First-principles data

| crystal | space group | functional | result |
|---|---|---|---|
| MnTi6TeO16 | Fmmm | r2SCAN+U | density ρ 4.68 g cm⁻³; energy relative to competing phases 22 meV per atom |
| GdPt8Sn | Amm2 | r2SCAN | V/N 17 Å^3/atom |